1. W2BaO6 in C2/m: G₀W₀@r2SCAN least direct gap by G0W0 from r2SCAN 3.06 eV, excess of the least direct gap over the band gap by G0W0 from r2SCAN 0.14 eV
2. Cs3InO3 in P21/c: G₀W₀@r2SCAN least direct gap by G0W0 from r2SCAN 4.26 eV, excess of the least direct gap over the band gap by G0W0 from r2SCAN 0.00 eV
3. ZnLi6Cl8 in Fm-3m, start: r²SCAN: G₀W₀@r2SCAN least direct gap by G0W0 from r2SCAN 7.57 eV, excess of the least direct gap over the band gap by G0W0 from r2SCAN 0.00 eV
4. GaZn3AgS5 in C2221, start: r²SCAN: G₀W₀@r2SCAN least direct gap by G0W0 from r2SCAN 2.96 eV, excess of the least direct gap over the band gap by G0W0 from r2SCAN 0.00 eV
5. calcite-type GaBO3 in R-3c, start: r²SCAN: G₀W₀@r2SCAN least direct gap by G0W0 from r2SCAN 7.26 eV, excess of the least direct gap over the band gap by G0W0 from r2SCAN 0.00 eV
6. Sn4AuRb3 in Pmmn, start: r²SCAN: G₀W₀@r2SCAN least direct gap by G0W0 from r2SCAN 1.50 eV, excess of the least direct gap over the band gap by G0W0 from r2SCAN 0.29 eV
7. BiAuNa2 in Cmcm, start: r²SCAN: G₀W₀@r2SCAN least direct gap by G0W0 from r2SCAN 0.85 eV, excess of the least direct gap over the band gap by G0W0 from r2SCAN 0.03 eV
8. MgMoN2 in P63/mmc: G₀W₀@r2SCAN least direct gap by G0W0 from r2SCAN 2.29 eV, excess of the least direct gap over the band gap by G0W0 from r2SCAN 1.02 eV
9. Cs3AuSn4 in Pmmn, start: r²SCAN: G₀W₀@r2SCAN least direct gap by G0W0 from r2SCAN 1.47 eV, excess of the least direct gap over the band gap by G0W0 from r2SCAN 0.22 eV
10. CsErSe2 in R-3m: G₀W₀@r2SCAN (remark: 4f levels left out) least direct gap by G0W0 from r2SCAN 4.09 eV, excess of the least direct gap over the band gap by G0W0 from r2SCAN 0.76 eV
11. Zn2Sb2O7 in Fd-3m: G₀W₀@r2SCAN least direct gap by G0W0 from r2SCAN 3.84 eV, excess of the least direct gap over the band gap by G0W0 from r2SCAN 0.25 eV
12. RuSi2 in Cmce, start: r²SCAN: G₀W₀@r2SCAN least direct gap by G0W0 from r2SCAN 1.01 eV, excess of the least direct gap over the band gap by G0W0 from r2SCAN 0.00 eV
13. Li2B2Se5 in C2/c, start: r²SCAN: G₀W₀@r2SCAN least direct gap by G0W0 from r2SCAN 3.15 eV, excess of the least direct gap over the band gap by G0W0 from r2SCAN 0.22 eV
14. α-Ga2O3: G₀W₀@r2SCAN least direct gap by G0W0 from r2SCAN 5.51 eV, excess of the least direct gap over the band gap by G0W0 from r2SCAN 0.27 eV [experiment: smallest direct gap 5.3 eV (α (corundum))]
15. Sr3N2 in Ia-3: G₀W₀@r2SCAN least direct gap by G0W0 from r2SCAN 1.23 eV, excess of the least direct gap over the band gap by G0W0 from r2SCAN 0.00 eV
16. Sn3Os2 in P-4c2: G₀W₀@r2SCAN least direct gap by G0W0 from r2SCAN 0.53 eV, excess of the least direct gap over the band gap by G0W0 from r2SCAN 0.02 eV